Simulation summary

When one impact of a neutral 25 eV Ar atom on free sheet of graphene (incident along the normal, on a line that passes 1.10 Å from C at the top and 1.11 Å from C at the top, slab at 0 K, depths below the host's highest atom, negative above it) is calculated with r2SCAN molecular dynamics (remark: one trajectory, not a mean), the instantaneous slab kinetic energy (t = 72.3 fs) is 13.33 eV, the instantaneous slab kinetic energy (t = 95.7 fs) is 10.87 eV and the instantaneous slab kinetic energy (t = 137.3 fs) is 13.48 eV. We ran r2SCAN molecular dynamics on one impact of a neutral 4 eV Xe atom on bare Pt(111) (incident at 45° from the normal, on a line that passes 1.30 Å from Pt at the top and 0.93 Å from Pt at the top, slab at 0 K, depths below the host's highest atom, negative above it) (remark: one trajectory, not a mean) and found that its instantaneous slab kinetic energy (t = 1.3 fs) is 0.00 eV, its instantaneous slab kinetic energy (t = 27.2 fs) is 0.00 eV, its instantaneous slab kinetic energy (t = 53.7 fs) is 0.00 eV, its instantaneous slab kinetic energy (t = 80.1 fs) is 0.00 eV, its instantaneous slab kinetic energy (t = 107.1 fs) is 0.01 eV and its instantaneous slab kinetic energy (t = 136.2 fs) is 0.10 eV.